DFT results

## Ba-Au compound Ba4Au3 (space group P-1, #2), lanthanum atom occupying a barium lattice site (LaBa) (5-fold site), substituted fraction x = 1/20
r2SCAN results
density of electronic states g(E) within roughly 0.4 eV on either side of the Fermi level: 0.746 states/eV per atom

## hafnium indium gallium carbide Hf8In3GaC4 (space group Imm2, #44)
PET-OMat-S (machine-learned potential) results
volume per atom: 17.5 Å^3/atom

## Au4GeSb3 (space group Pm-3m, #221), neutral antimony on the germanium site (SbGe), relative to the pure elements, supercell of 32 atoms
HSE06 results
remark: doubtful: it includes the strain energy of another functional's geometry
energy of formation: -0.51 eV

## Hf2Se7Te3Zr3 (space group P1, #1), phosphorus atom occupying a selenium lattice site (PSe) (site 4 of 7), substituted fraction x = 1/14
LDA results
density of electronic states g(E) within roughly 0.4 eV on either side of the Fermi level: 0.193 states/eV per atom